r²SCAN+rVV10 run on HfZr2Rh3 (space group Cmcm), (100) surface finished: γ_surf = 2.2 J m-2
r2SCAN meta-GGA run on (110)-oriented Ag2HgSe4Si surface (space group I-4) (remark: perhaps lowered by a distortion) finished: γ_surf = 0.3 J m-2
r2SCAN meta-GGA run on (001)-oriented tetragonal magnesium manganite surface finished: γ_surf = 0.9 J m-2
r²SCAN+rVV10 run on (021)-oriented BaTl8 surface (space group I4/mmm) finished: γ_surf = 0.5 J m-2
r2SCAN meta-GGA run on Fe2O(PO4) (space group C2/c), (112) surface finished: γ_surf = 1.1 J m-2
r2SCAN meta-GGA run on (310)-oriented tetragonal calcium titanium oxide surface finished: γ_surf = 1.3 J m-2
r2SCAN meta-GGA run on ScAuGe (space group P63mc), (10-11) surface finished: γ_surf = 1.4 J m-2
r2SCAN meta-GGA run on ruthenium trioxide (RuO3) (space group P6_322), (0001) slab finished: γ_surf = 0.6 J m-2
r2SCAN meta-GGA run on (105)-oriented Ga2Th surface (space group I4_1/amd) finished: γ_surf = 1.4 J m-2
r2SCAN meta-GGA run on BaSrZnWO6 (space group F-43m), (100) surface finished: γ_surf = 1.1 J m-2
r2SCAN meta-GGA run on (0001)-oriented KPZn surface (space group P6_3/mmc) (remark: may be polar) finished: γ_surf = 0.9 J m-2
r2SCAN meta-GGA run on (11-1)-oriented CeO24Sr8Zr7 surface (space group P-1) finished: γ_surf = 1.2 J m-2
r2SCAN meta-GGA run on (212)-oriented CrIr2V surface (space group P4/mmm) finished: γ_surf = 2.7 J m-2
r2SCAN meta-GGA run on (01-12)-oriented Co3Ru4 surface (space group R-3m) finished: γ_surf = 1.9 J m-2
r2SCAN meta-GGA run on (10-10)-oriented OTi6 surface (space group P-31m) finished: γ_surf = 2.1 J m-2
r2SCAN meta-GGA run on (001)-oriented Pb3Ti13 surface (space group Pmm2) finished: γ_surf = 1.2 J m-2
r²SCAN+rVV10 run on (010)-oriented ordered HgTe0.75Se0.25 surface (space group Pmn2_1) finished: γ_surf = 0.2 J m-2
r²SCAN+rVV10 run on CsHg4Ga5Se12 (space group P1), (10-1) surface finished: γ_surf = 0.4 J m-2
DFT (PBEsol) run on (111)-oriented CaO5Ti2 surface (space group Pmmn) finished: γ_surf = 0.9 J m-2
r²SCAN+rVV10 run on (100)-oriented F7OPSn surface (space group Pbca) finished: γ_surf = 0.2 J m-2
r²SCAN+rVV10 run on ZnIn2Se4 (space group I-4), (101) surface finished: γ_surf = 0.7 J m-2
r2SCAN meta-GGA run on (01-1)-oriented BGa31O48 surface (space group P1) (remark: may be polar) finished: γ_surf = 1.4 J m-2
r²SCAN+rVV10 run on Bi4CdTe7 (space group P-3m1), (10-12) surface finished: γ_surf = 0.5 J m-2
r²SCAN+rVV10 run on (210)-oriented AsMg2P3Sn2 surface (space group C2) finished: γ_surf = 0.9 J m-2